formula  symmetry  theory  result
beta-YSF  -  r2SCAN, with faces that a learned potential relaxed and DFT didn't  5 nm particle formation energy from slabs optimized with a machine learning potential rather than DFT -3.171 eV atom⁻¹
K16Cd8OTe15  P-1  r2SCAN+rVV10  B_0 19 GPa